First-principles data

Compound & Space group & Functional & Largest spin moment on one atom [μB] \\
\hline
CdNiO2 & R-3m, No. 166 & r2SCAN & 1.641 \\
ScCr2Si2 & P2/c, No. 13 & PBE & 1.820 \\